Calculated properties

Compound & System & Method & Remark & Excess specific resistance relative to the clean boundary [fΩ m²] & Specific resistance [fΩ m²] & Mean electron reflectivity [%] & Area-normalised Landauer conductance, G/A [×10¹⁵ S/m²] \\
\hline
Cl at the Σ9 (221)[11̄0] symmetric tilt grain boundary in fcc Ir & taking the place of iridium atoms, 2.25 solute atoms per square nanometre & PBEsol + Landauer transport & the same calculation in r2SCAN missed its lab check on pure metals' clean boundaries; may not be converged & 0.079 & 0.689 & 57.7 & 0.8372 \\
Co at the fcc Cu Σ13(320)[001] STGB & taking the place of copper atoms, 4.34 solute atoms per square nanometre & PBEsol + Landauer transport & the same calculation in r2SCAN missed its lab check on pure metals' clean boundaries; the solute hardly binds there; the solute's site lies off the boundary plane; the functionals differ widely on the added resistance; what a magnetic solute adds depends strongly on the functional; may not be converged & 0.354 & 0.469 & 35.4 & 0.7536 \\